Computed values

BaCd2P2 (P-3m1) by r2SCAN -> hole mass in the heaviest direction 0.70 mₑ, holes' distance to the next band at their edge 0.00 eV, electrons' least distance to the next band, among the states near their edge 0.02 eV, holes' least distance to the next band, among the states near their edge 0.00 eV, distance from the electrons' edge to the other spin's 0.00 eV, distance from the holes' edge to the other spin's 0.00 eV
K2Sn2O3 (I213) by r²SCAN+rVV10 -> hole mass in the heaviest direction 0.25 mₑ, holes' distance to the next band at their edge 2.31 eV, electrons' least distance to the next band, among the states near their edge 0.00 eV, holes' least distance to the next band, among the states near their edge 2.16 eV, mean mass of the heavier carrier 0.91 mₑ
Mg2PI (R-3m) by r2SCAN -> hole mass in the heaviest direction 2.89 mₑ, density-of-states mass of the holes 3.30 mₑ, holes' distance to the next band at their edge 0.11 eV, holes' least distance to the next band, among the states near their edge 0.00 eV, limited density-of-states mass of the electrons 1.61 mₑ
AgHgPS4 (Pc) by r2SCAN -> hole mass in the heaviest direction 1.62 mₑ, holes' distance to the next band at their edge 0.43 eV, least vertical distance from the electrons' band to the next, near its edge 0.29 eV, holes' least distance to the next band, among the states near their edge 0.29 eV